We ran DD-RSH-CAM on substitutional calcium on the zinc site in ordered Mg0.5Zn0.5Se (P-4m2) (an ordered alloy) (remark: a charge may not be stable) and found that its (2+/0) level relative to the valence band maximum is 0.22 eV and its (2+/0) level's depth below the conduction band minimum is 3.53 eV.
We ran G0W0 from r2SCAN + r2SCAN relaxation energies on interstitial P in Zn4SeS3 (P-43m) (an ordered alloy) (remark: a lower state may be missing; an unsure finite-size correction; a charge may not be stable; the host's gap may be too narrow; not converged with the cell's size; not checked against measurements) and found that its (3+/2+) level relative to the valence band maximum is 0.71 eV.
When substitutional zinc on the silicon site in 4H-carborundum (P63mc) (on the hexagonal site of Si, net spin 2 μB at charge 0 and 1 μB at charge -1, in a metastable form at charge 0 and -1) is calculated with HISS (remark: the spin is unsure; this method missed its lab check), the (0/−) level relative to the valence band maximum is 0.92 eV and the (0/−) level's depth below the conduction band minimum is 2.76 eV.
We ran DD-RSH-CAM on substitutional tin on the silicon site in silicon carbodiimide nitride (Aea2) and found that its (0/2−) level relative to the valence band maximum is 4.83 eV and its (0/2−) level's depth below the conduction band minimum is 2.63 eV.
We ran DFT-HSE06 on substitutional nickel on the aluminum site in ordered In0.25Al0.75P (P-43m) (an ordered alloy) (remark: less sure for a partly filled d or f shell; the host's gap may be too narrow; this method missed its lab check) and found that its (0/−) level relative to the valence band maximum is 0.59 eV, its (0/−) level's depth below the conduction band minimum is 1.81 eV, its (−/2−) level relative to the valence band maximum is 2.07 eV and its (−/2−) level's depth below the conduction band minimum is 0.33 eV.
We ran DFT-HSE06 on substitutional sulfur on the fluorine site in rhombohedral aluminium trifluoride (remark: the host's gap may be too narrow; not checked against measurements) and found that its (3+/+) level relative to the valence band maximum is 2.95 eV and its (3+/+) level's depth below the conduction band minimum is 7.60 eV.
We ran DD-r2SCAN on carbon on a lattice site adjacent to an interstitial iron atom in c-elemental silicon (net spin 3 μB at charge +1 and 2 μB at charge 0, in a metastable form at charge +1) (remark: the pair isn't bound at some charges) and found that its (+/0) level relative to the valence band maximum is 0.51 eV and its (+/0) level's depth below the conduction band minimum is 0.63 eV.
When substitutional silicon on the tellurium site in ordered Mg0.75Cd0.25Te (P-43m) (an ordered alloy) is calculated with DFT-HSE06 (remark: spin-orbit coupling matters here, and is left out; a charge may not be stable; the host's gap may be too narrow), the (4+/2+) level relative to the valence band maximum is 0.28 eV and the (4+/2+) level's depth below the conduction band minimum is 2.47 eV.
We ran HISS on substitutional zirconium on the yttrium site in cubic yttrium sesquioxide (on the Y site with 6 O neighbours at a mean 2.28 Å, net spin 1 μB at charge 0 and 0 μB at charge -1, in a metastable form at charge -1) (remark: the host itself traps this carrier about as well; this method missed its lab check) and found that its (0/−) level relative to the valence band maximum is 6.21 eV and its (0/−) level's depth below the conduction band minimum is 0.21 eV.
We ran G0W0 from r2SCAN + r2SCAN relaxation energies on substitutional hydrogen on the arsenic site in ordered AlSb0.125As0.875 (F-43m) (an ordered alloy, on the 24g site with 4 Al neighbours at a mean 2.47 Å) (remark: a charge may not be stable; not converged with the cell's size; not checked against measurements) and found that its (0/−) level relative to the valence band maximum is 1.79 eV.
We ran DD-RSH-CAM + a hydrogenic model with r2SCAN's band mass on an interstitial sodium atom in ordered Mg0.5Zn0.5O (Pmc21) (an ordered alloy) (remark: a lower state may be missing; the host's gap may be too wide; this method missed its lab check) and found that its (+/0) level relative to the valence band maximum is 5.65 eV and its (+/0) level's depth below the conduction band minimum is 0.08 eV.
We ran DFT-r2SCAN on substitutional barium on the hafnium site adjacent to substitutional niobium on the hafnium site in monoclinic hafnium(IV) oxide (P21/c) (in its lowest form at each charge) (remark: the pair may not be bound; not checked against measurements) and found that its (2−/3−) level relative to the valence band maximum is 4.28 eV, its dε(-2/-3)/dP, referenced to the VBM is 27 meV/GPa and its linear pressure coefficient of E_CBM − ε(-2/-3) is -21 meV/GPa.
As measured, CdTe (F-43m) has a defect level above the valence band of 92 meV (for As, shallow acceptor, Te site). As measured, CdTe (zinc blende, F-43m) has a defect level above the valence band of 0.1 eV (for As, acceptor, As on Te site, charge state -). When substitutional arsenic on the tellurium site in zinc blende cadmium(II) telluride is calculated with DFT-HSE06 (remark: spin-orbit coupling matters here, and is left out; not converged with the cell's size; not checked against measurements), the (0/−) level relative to the valence band maximum is 0.26 eV and the (0/−) level's depth below the conduction band minimum is 1.32 eV.
We ran DD-r2SCAN on S on C's site next to interstitial H in C (Fd-3m) (net spin 0 μB at charge +1 and 1 μB at charge 0) and found that its (+/0) level relative to the valence band maximum is 4.12 eV and its (+/0) level's depth below the conduction band minimum is 1.47 eV.
When substitutional lithium on the aluminum site in ordered Sc0.125Al0.875N (Cm) (an ordered alloy, on the 2a site with 4 N neighbours at a mean 1.91 Å) is calculated with DFT-HSE06 (remark: a lower state may be missing; the host's gap may be too narrow), the (−/2−) level relative to the valence band maximum is 1.72 eV and the (−/2−) level's depth below the conduction band minimum is 3.63 eV.
When an interstitial oxygen atom in ordered In0.25Al0.75As (P-43m) (an ordered alloy) is calculated with r2SCAN with HSE06 band edges (remark: a lower state may be missing), the (0/2−) level relative to the valence band maximum is 0.91 eV and the (0/2−) level's depth below the conduction band minimum is 1.24 eV.
When substitutional zinc on the silicon site in zircon (ZrSiO4) is calculated with DD-RSH-CAM, the (−/2−) level relative to the valence band maximum is 2.68 eV and the (−/2−) level's depth below the conduction band minimum is 5.32 eV.
We ran DFT-HSE06 on substitutional copper on the zinc site adjacent to substitutional sulfur on the oxygen site in wurtzite zinc monoxide (P63mc) (in its lowest form at each charge) (remark: its two charges lie on unlike sites or axes; not checked against measurements) and found that its (2+/+) level relative to the valence band maximum is 0.47 eV, its dε(+2/+1)/dP, referenced to the VBM is -64 meV/GPa and its linear pressure coefficient of E_CBM − ε(+2/+1) is 81 meV/GPa.
When As on O's site in α-Al2O3 (R-3c) (net spin 0 μB at charge +5 and 1 μB at charge +4) is calculated with HISS (remark: it has rearranged away from the named sites; an unsure charge correction; this method missed its lab check), the (5+/4+) level relative to the valence band maximum is 2.72 eV and the (5+/4+) level's depth below the conduction band minimum is 6.72 eV.
When interstitial W in Ge4Se3S (P-1) (an ordered alloy) is calculated with r2SCAN+rVV10 with HSE06 band edges (remark: a lower state may be missing; spin-orbit coupling matters here, and is left out; less sure for a partly filled d or f shell; a charge may not be stable), the (4+/3+) level relative to the valence band maximum is 0.18 eV, the (4+/3+) level's depth below the conduction band minimum is 1.28 eV, the (3+/2+) level relative to the valence band maximum is 0.37 eV, the (3+/2+) level's depth below the conduction band minimum is 1.08 eV, the (2+/+) level relative to the valence band maximum is 0.52 eV and the (2+/+) level's depth below the conduction band minimum is 0.93 eV.
We ran DFT-HSE06 on substitutional zinc on the indium site adjacent to a missing indium atom in bixbyite diindium trioxide (Ia-3) (on the In site with 6 O neighbours at a mean 2.18 Å and the In site with 6 O neighbours at a mean 2.19 Å, net spin 0 μB at charge -2 and 1 μB at charge -3, in a metastable form at charge -2) (remark: one charge is never the lowest (negative U); the pair isn't bound at some charges) and found that its (2−/3−) level relative to the valence band maximum is 2.39 eV and its (2−/3−) level's depth below the conduction band minimum is 0.22 eV.
We ran DD-RSH-CAM on interstitial Ta in hexagonal La2O3 (P-3m1) (remark: a lower state may be missing; spin-orbit coupling matters here, and is left out; less sure for a partly filled d or f shell; r2SCAN misplaces the host's 4f levels; the host's gap may be too wide; this method missed its lab check) and found that its (0/−) level relative to the valence band maximum is 5.54 eV and its (0/−) level's depth below the conduction band minimum is 0.69 eV.
We ran r2SCAN+rVV10 with HSE06 band edges on an interstitial molybdenum atom in rhombohedral dibismuth tritelluride (remark: a lower state may be missing; spin-orbit coupling matters here, and is left out; less sure for a partly filled d or f shell; this method missed its lab check) and found that its (3+/+) level relative to the valence band maximum is 0.77 eV and its (3+/+) level's depth below the conduction band minimum is 0.08 eV.
We ran DD-RSH-CAM on substitutional palladium on the tantalum site in anosovite-type tritantalum pentanitride (on the 4c site with 6 N neighbours at a mean 2.08 Å) (remark: less sure for a partly filled d or f shell) and found that its (3+/2−) level relative to the valence band maximum is 1.50 eV and its (3+/2−) level's depth below the conduction band minimum is 0.81 eV.
When manganese interstitial embedded in the layer of an unsupported 2H-MoTe2 monolayer is calculated with r2SCAN+rVV10 (remark: such values missed their lab check), the (+/0) level relative to the valence band maximum is 0.23 eV, the (+/0) level's depth below the conduction band minimum is 0.95 eV, the vacuum-aligned ε(+1/0) is -4.85 eV, the (0/−) level relative to the valence band maximum is 1.26 eV, the (0/−) level's depth below the conduction band minimum is -0.09 eV and the vacuum-aligned ε(0/-1) is -3.81 eV.
When substitutional molybdenum on the barium site in tetragonal barium metatitanate (P4mm) is calculated with DD-RSH-CAM (remark: the perfect host is probably unstable at 0 K; less sure for a partly filled d or f shell), the (2+/+) level relative to the valence band maximum is 3.00 eV and the (2+/+) level's depth below the conduction band minimum is 1.32 eV.
We ran r2SCAN+rVV10 with HSE06 band edges on an interstitial carbon atom in rock salt lead monoselenide (Fm-3m) (remark: a lower state may be missing; spin-orbit coupling matters here, and is left out; this method missed its lab check) and found that its (0/−) level relative to the valence band maximum is 0.56 eV and its (0/−) level's depth below the conduction band minimum is 0.16 eV.
We ran DD-RSH-CAM on substitutional rhodium on the magnesium site in normal spinel magnesium aluminium oxide (remark: less sure for a partly filled d or f shell; the host's gap may be too wide) and found that its (0/−) level relative to the valence band maximum is 6.87 eV, its (0/−) level's depth below the conduction band minimum is 2.37 eV, its (−/3−) level relative to the valence band maximum is 8.56 eV and its (−/3−) level's depth below the conduction band minimum is 0.68 eV.
When substitutional cobalt on the aluminum site in ordered Ga0.75Al0.25P (P-43m) (an ordered alloy) is calculated with r2SCAN with HSE06 band edges (remark: less sure for a partly filled d or f shell; this method missed its lab check), the (+/0) level relative to the valence band maximum is 0.28 eV, the (+/0) level's depth below the conduction band minimum is 2.01 eV, the (0/−) level relative to the valence band maximum is 0.63 eV and the (0/−) level's depth below the conduction band minimum is 1.66 eV.
When substitutional strontium on the zinc site in cubic zinc telluride is calculated with DFT-HSE06 (remark: spin-orbit coupling matters here, and is left out; a charge may not be stable), the (2+/0) level relative to the valence band maximum is 0.14 eV and the (2+/0) level's depth below the conduction band minimum is 2.18 eV.
We ran G0W0 from r2SCAN + r2SCAN relaxation energies on Si on O's site in rutile SnO2 (P42/mnm) (remark: an unsure finite-size correction; a charge may not be stable; the host's gap may be too narrow; the carriers probably lie mostly on the host's atoms; not converged with the cell's size; not checked against measurements) and found that its (5+/4+) level relative to the valence band maximum is 1.09 eV.
We ran DFT-HSE06 on substitutional antimony on the germanium site adjacent to a missing germanium atom in rutile germanium(IV) oxide (in its lowest form at each charge) (remark: not checked against measurements) and found that its (2−/3−) level relative to the valence band maximum is 1.77 eV, its dε(-2/-3)/dP, referenced to the VBM is 9 meV/GPa and its linear pressure coefficient of E_CBM − ε(-2/-3) is 44 meV/GPa.